{"compound": "ordered Mg0.5Zn0.5O", "space_group": "R-3m", "system": "nitrogen incorporated on the oxygen sublattice, 1 in 14", "method": "GGA-PBE", "net μ_spin per cell [Bohr magnetons]": 1, "maximum spin magnetic moment on a single atom [Bohr magnetons]": 0.391}
{"compound": "TlPbI3", "space_group": "Cmcm", "system": "(110) surface, 17.5 Å film", "method": "r2SCAN+rVV10", "remark": "doubtful: it includes the strain energy of another functional's geometry", "surface energy γ [J/m²]": 0.27}
{"compound": "zinc-blende CdTe", "space_group": "F-43m", "system": "(110) surface, 9.3 Å film", "method": "GGA-PBE", "EA [eV]": 3.95, "measured": "CdTe (cubic, F-43m): electron affinity = 4.28 eV"}
{"compound": "R8 Si", "space_group": "R-3", "system": "(11-20) surface, 11.8 Å film, hydrogen-capped", "method": "AM05", "EA [eV]": 3.85}